Simulation summary

[r2SCAN+rVV10] short-circuited capacitor of tetragonal P4mm BaTiO3(001) with Ni-terminated NiAl(001) electrodes, 17 cation planes thick, ending in BaO, CsCl-type NiAl strained to fit the film, abrupt single-domain model, at the interface that the polarization points away from (remark: not checked against measurements): areal density of contacts between oxygen in the film and nickel in the electrode = 6.4 per nm², shortest O(film)–Ni(electrode) distance = 1.94 Å, avg. contact length, film O to electrode Ni = 1.94 Å, areal density of contacts between barium in the film and nickel in the electrode = 31.8 per nm², shortest Ba(film)–Ni(electrode) distance = 2.61 Å, avg. contact length, film Ba to electrode Ni = 3.39 Å